AsMgPSr$_2$ (space group Cmc2$_1$), electrons by r2SCAN with spin–orbit coupling -> S at carrier concentration 1e+18 cm⁻³ and T = 300 K -407 μV/K, S at carrier concentration 1e+19 cm⁻³ and T = 300 K -217 μV/K, S at carrier concentration 1e+20 cm⁻³ and T = 300 K -73 μV/K, S at carrier concentration 1e+21 cm⁻³ and T = 300 K -35 μV/K
NbRhSn (space group F$\bar{4}$3m), holes by HSE06 with spin–orbit coupling -> S at carrier concentration 1e+18 cm⁻³ and T = 300 K 560 μV/K, S at carrier concentration 1e+19 cm⁻³ and T = 300 K 365 μV/K, S at carrier concentration 1e+20 cm⁻³ and T = 300 K 197 μV/K, S at carrier concentration 1e+21 cm⁻³ and T = 300 K 115 μV/K
Cu$_2$CdGeSe$_4$ (copper cadmium germanium selenide) (space group Pc), holes by r2SCAN with spin–orbit coupling (remark: The undoped crystal's own electrons and holes change the coefficient by 10 μV/K or more up to 10¹⁸ per cm³ at 300 K, up to 10¹⁹ at 600 K and up to 10²⁰ at 900 K, and the second set's often at heavier doping and lower temperature too. Those values, of which some even have their sign reversed, hang on the gap, and on giving electrons and holes the same relaxation time. r2SCAN usually makes a gap too narrow. HSE06 gives these bands a gap of 0.85 eV) -> S at carrier concentration 1e+18 cm⁻³ and T = 300 K 370 μV/K, S at carrier concentration 1e+19 cm⁻³ and T = 300 K 284 μV/K, S at carrier concentration 1e+20 cm⁻³ and T = 300 K 144 μV/K, S at carrier concentration 1e+21 cm⁻³ and T = 300 K 57 μV/K
beta-plumbic oxide, electrons by HSE06 with spin–orbit coupling -> S at carrier concentration 1e+18 cm⁻³ and T = 300 K -72 μV/K, S at carrier concentration 1e+19 cm⁻³ and T = 300 K -83 μV/K, S at carrier concentration 1e+20 cm⁻³ and T = 300 K -22 μV/K
MgB$_4$ (magnesium tetraboride) (space group Pnma), electrons by HSE06 with spin–orbit coupling -> S at carrier concentration 1e+18 cm⁻³ and T = 300 K -565 μV/K, S at carrier concentration 1e+19 cm⁻³ and T = 300 K -368 μV/K, S at carrier concentration 1e+20 cm⁻³ and T = 300 K -180 μV/K, S at carrier concentration 1e+21 cm⁻³ and T = 300 K -47 μV/K
HfMg$_6$S$_8$ (space group Fm$\bar{3}$m), electrons by r2SCAN with spin–orbit coupling -> S at carrier concentration 1e+18 cm⁻³ and T = 300 K -667 μV/K, S at carrier concentration 1e+19 cm⁻³ and T = 300 K -469 μV/K, S at carrier concentration 1e+20 cm⁻³ and T = 300 K -272 μV/K, S at carrier concentration 1e+21 cm⁻³ and T = 300 K -86 μV/K
Ge$_2$HfO$_6$ (space group C2/c), electrons by HSE06 with spin–orbit coupling -> S at carrier concentration 1e+18 cm⁻³ and T = 300 K -415 μV/K, S at carrier concentration 1e+19 cm⁻³ and T = 300 K -224 μV/K, S at carrier concentration 1e+20 cm⁻³ and T = 300 K -76 μV/K
wolframite-type zinc molybdenum oxide, holes by HSE06 with spin–orbit coupling -> S at carrier concentration 1e+18 cm⁻³ and T = 300 K 736 μV/K, S at carrier concentration 1e+19 cm⁻³ and T = 300 K 538 μV/K, S at carrier concentration 1e+20 cm⁻³ and T = 300 K 340 μV/K, S at carrier concentration 1e+21 cm⁻³ and T = 300 K 153 μV/K
GaGeF5 (space group Immm), holes by HSE06 with spin–orbit coupling -> S at carrier concentration 1e+18 cm⁻³ and T = 300 K 666 μV/K, S at carrier concentration 1e+19 cm⁻³ and T = 300 K 468 μV/K, S at carrier concentration 1e+20 cm⁻³ and T = 300 K 274 μV/K, S at carrier concentration 1e+21 cm⁻³ and T = 300 K 105 μV/K
Ca(HF2)2 (space group Fddd), electrons by r2SCAN with spin–orbit coupling -> S at carrier concentration 1e+18 cm⁻³ and T = 300 K -423 μV/K, S at carrier concentration 1e+19 cm⁻³ and T = 300 K -231 μV/K, S at carrier concentration 1e+20 cm⁻³ and T = 300 K -78 μV/K
AuBiOS (space group C2/m), holes by HSE06 with spin–orbit coupling -> S at carrier concentration 1e+18 cm⁻³ and T = 300 K 114 μV/K, S at carrier concentration 1e+19 cm⁻³ and T = 300 K 205 μV/K, S at carrier concentration 1e+20 cm⁻³ and T = 300 K 90 μV/K, S at carrier concentration 1e+21 cm⁻³ and T = 300 K 26 μV/K
Ag$_2$F$_5$In (space group Cmcm), electrons by r2SCAN with spin–orbit coupling -> S at carrier concentration 1e+18 cm⁻³ and T = 300 K -410 μV/K, S at carrier concentration 1e+19 cm⁻³ and T = 300 K -219 μV/K, S at carrier concentration 1e+20 cm⁻³ and T = 300 K -71 μV/K
As$_4$BrKO$_6$ (space group P6/mmm), electrons by r2SCAN with spin–orbit coupling -> S at carrier concentration 1e+18 cm⁻³ and T = 300 K -573 μV/K, S at carrier concentration 1e+19 cm⁻³ and T = 300 K -379 μV/K, S at carrier concentration 1e+20 cm⁻³ and T = 300 K -210 μV/K, S at carrier concentration 1e+21 cm⁻³ and T = 300 K -84 μV/K
defect chalcopyrite zinc aluminum telluride, electrons by HSE06 with spin–orbit coupling -> S at carrier concentration 1e+18 cm⁻³ and T = 300 K -402 μV/K, S at carrier concentration 1e+19 cm⁻³ and T = 300 K -224 μV/K, S at carrier concentration 1e+20 cm⁻³ and T = 300 K -116 μV/K, S at carrier concentration 1e+21 cm⁻³ and T = 300 K -45 μV/K
LiYS2 (space group R-3m), electrons by r2SCAN with spin–orbit coupling -> S at carrier concentration 1e+18 cm⁻³ and T = 300 K -521 μV/K, S at carrier concentration 1e+19 cm⁻³ and T = 300 K -324 μV/K, S at carrier concentration 1e+20 cm⁻³ and T = 300 K -144 μV/K, S at carrier concentration 1e+21 cm⁻³ and T = 300 K -38 μV/K
BaMgO$_8$S$_2$ (space group R$\bar{3}$), holes by HSE06 with spin–orbit coupling (remark: The holes are so heavy that they may hop rather than move in bands, which the calculation assumes) -> S at carrier concentration 1e+18 cm⁻³ and T = 300 K 725 μV/K, S at carrier concentration 1e+19 cm⁻³ and T = 300 K 527 μV/K, S at carrier concentration 1e+20 cm⁻³ and T = 300 K 333 μV/K, S at carrier concentration 1e+21 cm⁻³ and T = 300 K 156 μV/K
beta-strontium imide, electrons by r2SCAN with spin–orbit coupling -> S at carrier concentration 1e+18 cm⁻³ and T = 300 K -516 μV/K, S at carrier concentration 1e+19 cm⁻³ and T = 300 K -321 μV/K, S at carrier concentration 1e+20 cm⁻³ and T = 300 K -148 μV/K, S at carrier concentration 1e+21 cm⁻³ and T = 300 K -41 μV/K
B$_2$BaO$_6$Zn$_2$ (space group P2$_1$2$_1$2$_1$), holes by HSE06 with spin–orbit coupling (remark: The holes are so heavy that they may hop rather than move in bands, which the calculation assumes) -> S at carrier concentration 1e+18 cm⁻³ and T = 300 K 815 μV/K, S at carrier concentration 1e+19 cm⁻³ and T = 300 K 616 μV/K, S at carrier concentration 1e+20 cm⁻³ and T = 300 K 418 μV/K, S at carrier concentration 1e+21 cm⁻³ and T = 300 K 222 μV/K
15R-ZnS (space group R3m), holes by HSE06 with spin–orbit coupling -> S at carrier concentration 1e+18 cm⁻³ and T = 300 K 541 μV/K, S at carrier concentration 1e+20 cm⁻³ and T = 300 K 169 μV/K, S at carrier concentration 1e+21 cm⁻³ and T = 300 K 59 μV/K
cubic perovskite caesium magnesium fluoride, electrons by HSE06 with spin–orbit coupling -> S at carrier concentration 1e+18 cm⁻³ and T = 300 K -387 μV/K, S at carrier concentration 1e+19 cm⁻³ and T = 300 K -198 μV/K, S at carrier concentration 1e+20 cm⁻³ and T = 300 K -61 μV/K
rhombohedral dysprosium oxide fluoride, holes by r2SCAN with spin–orbit coupling -> S at carrier concentration 1e+18 cm⁻³ and T = 300 K 722 μV/K, S at carrier concentration 1e+19 cm⁻³ and T = 300 K 524 μV/K, S at carrier concentration 1e+20 cm⁻³ and T = 300 K 325 μV/K, S at carrier concentration 1e+21 cm⁻³ and T = 300 K 130 μV/K
alpha'-distrontium silicate, holes by r2SCAN with spin–orbit coupling -> S at carrier concentration 1e+18 cm⁻³ and T = 300 K 654 μV/K, S at carrier concentration 1e+19 cm⁻³ and T = 300 K 456 μV/K, S at carrier concentration 1e+20 cm⁻³ and T = 300 K 269 μV/K, S at carrier concentration 1e+21 cm⁻³ and T = 300 K 129 μV/K
kotoite-type trimagnesium diborate, electrons by HSE06 with spin–orbit coupling -> S at carrier concentration 1e+18 cm⁻³ and T = 300 K -392 μV/K, S at carrier concentration 1e+19 cm⁻³ and T = 300 K -203 μV/K, S at carrier concentration 1e+20 cm⁻³ and T = 300 K -62 μV/K
C3H8CaNO7P (space group P21, #4), hole transport by r2SCAN with spin–orbit coupling (remark: The holes are so heavy that they may hop rather than move in bands, which the calculation assumes) -> S at carrier concentration 1e+18 cm⁻³ and T = 300 K 752 μV/K, S at carrier concentration 1e+19 cm⁻³ and T = 300 K 553 μV/K, S at carrier concentration 1e+20 cm⁻³ and T = 300 K 354 μV/K, S at carrier concentration 1e+21 cm⁻³ and T = 300 K 154 μV/K